{"compound": "gas-phase dissociative electron attachment e⁻ + BH(OMe) → B(OMe) + H⁻", "method": "PBE0-D3(BJ)//ωB97X-D3(BJ)", "remark": "not checked against measurements", "thermodynamic threshold (T = 0 K) [eV]": 1.92}
{"compound": "Pca2₁ Hf0.5Zr0.5O2 with 6.25% Sr on cation sites, compensated by vacancies on 3.12% of O sites", "system": "zero stress, single Hf15Zr15Sr2O62 SQS, lowest-energy unconstrained switching path found, 32 f.u. reversed", "method": "HSE06 on r²SCAN+rVV10 geometries", "theoretical energy band gap (at the transition state) [eV]": 5.37}
{"compound": "the gas-phase dissociative ionization e⁻ + BH2(NEt2) → BH(NEt2)⁺ + H + 2 e⁻", "method": "B2GP-PLYP-D3(BJ)//ωB97X-D3(BJ)", "remark": "not checked against measurements", "thermodynamic threshold (T = 0 K) [eV]": 10.45}
{"compound": "free-standing wz-GaN(10-10) (bulk space group P6_3mc, thickness of 6 cation layers)", "system": "+2% in-plane biaxial strain, unpassivated", "method": "r²SCAN+rVV10", "remark": "this method missed its lab check", "(d_1,2 − d_bulk)/d_bulk for cation planes numbered from the surface (mean over both sides of the slab) [%]": -2.1, "(d_2,3 − d_bulk)/d_bulk for cation planes numbered from the surface (mean over both sides of the slab) [%]": -1.3, "(d_3,4 − d_bulk)/d_bulk for cation planes numbered from the surface (mean over both sides of the slab) [%]": -0.5}
{"compound": "bare monoclinic HfO2(-111)", "system": "C atom (in C3H9Si; bonded to 3 H and Si; one of 3 alike) of reacted SiMe3(NHSiMe3) (split into C3H9Si (on O) and C3H10NSi (on Hf)), coverage 0.76 per nm²", "method": "HSE06 ΔSCF on r²SCAN+rVV10 geometries", "remark": "not checked against measurements; other products may be lower", "core-level C 1s binding-energy shift (relative to C bonded to 3 H and Si in gaseous SiMe3(NHSiMe3)) [eV]": -0.06}
{"compound": "CCHCHCCHC adsorbed on Si-terminated C54-TiSi2(111)", "method": "rev-vdW-DF2", "remark": "this method missed its lab check; the surface itself rearranges", "formation energy (reference species: CH4(g), H2(g)) [eV]": 7.34}
{"compound": "amorphous InGaZnO4", "system": "O atom (bonded to 2 Ga and 1 Zn; to 1 In, 2 Ga and 1 Zn without the defect; 3.20 Å from the defect) at an O vacancy (charge 0; the missing O was bonded to 1 In, 1 Ga and 2 Zn; nearest metals Ga at 1.8 Å, In at 2.3 Å, Zn at 2.5 Å, Zn at 2.5 Å and Zn at 3.2 Å)", "method": "LAK on r²SCAN geometries", "remark": "such values missed their lab check; a learned potential made the glass", "¹⁷O quadrupolar coupling constant C_Q [MHz]": 3.64}
{"compound": "amorphous gallium zinc oxide (1:5 Ga:Zn) with one O replaced by N", "system": "O site with d(O–Ga) = 1.87 Å and d(O–Zn) = 2.02, 2.03, 2.12 Å in the defect-free cell", "method": "HISS", "remark": "a learned potential made the glass; not checked against measurements, and a related check on crystals missed; a single hole may be bound too weakly; one site in one model", "E_CBM - E(+1/0) [eV]": 1.81, "E_CBM - E(0/-1) [eV]": 1.32, "E(+1/0) - E_VBM [eV]": 1.59, "E(0/-1) - E_VBM [eV]": 2.08}
{"compound": "polar orthorhombic (Pca21) ZrO2 with Ce on 6.25% of the cation sites", "system": "(001) film at -2% biaxial strain, one quasi-random Zr30Ce2O64 cell, uniform polarization reversal with the polar and spacer layers swapping roles", "method": "r²SCAN+rVV10", "average volume per cation in the transition-state structure [Å^3]": 33.48, "theoretical energy band gap (at the transition state) [eV]": 2.63}
{"compound": "bare Co(0001) surface", "system": "Si atom (in C3H7ClSi; bonded to C and Cl, and to 2 Co of the surface) of reacted Si(nPr)Cl3 (split into C3H7ClSi (on Co) and 2 × Cl (on Co)), adsorbate coverage of 1.19 per nm²", "method": "r²SCAN+rVV10", "remark": "other products may be lower", "length of the Si–C bond [Å]": 1.87, "length of the Si–Cl bond [Å]": 2.18, "minimum adsorbate–substrate bond length d(Si–Co) [Å]": 2.15, "maximum Si–Co bond distance to the substrate [Å]": 2.34, "vertical distance above the highest heavy atom of the adsorbate-free surface [Å]": 1.9}
{"compound": "amorphous In-Ga-Zn oxide (In:Ga:Zn = 5:1:3)", "system": "H atom (neighbours In at 1.88 Å (which has 6 O), In at 1.91 Å (5 O); nearest O at 2.29 and 2.41 Å) at interstitial H (charge -1; as H on metal; nearest metals In at 1.9 Å, In at 1.9 Å, In at 2.5 Å, In at 2.8 Å and Zn at 3.3 Å)", "method": "HSE06 on r²SCAN geometries", "remark": "such values missed their lab check, which had only other elements; a learned potential made the glass; usually not the lowest form at this charge", "quadrupolar coupling C_Q(²H) [MHz]": 0.044, "EFG tensor asymmetry": 0.55}
{"compound": "zinc-blende GaP", "system": "Al incorporated on the Ga sublattice", "method": "DD-RSH-CAM", "stable dopant charge state q (the only one) [e]": 0.00}